DFT results

LaYO3 (space group P3m1)
functional: MACE-MPA-0 (machine-learned potential)
heat of formation: -3.60 eV per atom